rhombohedral Fe1 Mn2 Mo1 O6 (No. 146) | MACE-MPA-0 (machine-learned potential) (remark: doubtful: it relaxed to a cell whose proportions differ from the given one's by over 8%) | G$_{Hill}$: 32.30 GPa | Young's modulus (Voigt–Reuss–Hill average): 88.10 GPa | second-order elastic constant C$_{11}$: 177.0 GPa | second-order elastic constant C$_{12}$: 99.84 GPa | second-order elastic constant C$_{13}$: 65.41 GPa | second-order elastic constant C$_{33}$: 162.9 GPa
trigonal CaSnSeO$_6$ (P312) | SevenNet-l3i5 (machine-learned potential) | bulk modulus B$_0$: 99 GPa
tetragonal Ni$_2$Cu$_2$Sn (I4mm) | PBEsol | DOS near E$_F$ (about ±0.2 eV): 0.601 states/eV per atom | second-order elastic constant C$_{11}$: 153.5 GPa | second-order elastic constant C$_{12}$: 166.2 GPa | second-order elastic constant C$_{13}$: 134.7 GPa | second-order elastic constant C$_{33}$: 195.9 GPa | second-order elastic constant C$_{44}$: 66.28 GPa
monoclinic Ra$_2$Mg$_4$Se$_3$S$_3$ (C2) | HSE06 | theoretical VBM–CBM gap: 2.83 eV
triclinic AgBi$_3$S$_6$ (P-1), +0.8% uniaxial strain parallel to [010] | optPBE-vdW | energy relative to the unstrained structure: 0.305 meV per atom | tension-positive uniaxial stress: 0.484 GPa
trigonal Zr$_3$SSe$_5$ (P3m1), at p = 2 GPa | HSE06+D3(BJ) | atomic volume: 22.4 Å³/atom
Co2PtPdSi2 (P4mm), +1.5% uniaxial strain along [110] | r2SCAN | lattice parameter a: 3.583 Å | c-axis lattice parameter: 5.901 Å | crystallographic density D$_x$: 10.43 g/cm³ | mean NN distance: 2.292 Å | shortest bond length from Pd to its first coordination sphere: 2.359 Å | distance from palladium to the furthest atom in its first coordination sphere: 3.001 Å
rhombohedral In$_2$Al$_2$AsSb$_3$ (R3m), in the In$_2$Al$_2$PSb$_3$ lattice | optB86b-vdW | DOS near E$_F$ (about ±0.2 eV): 0.037 states/eV per atom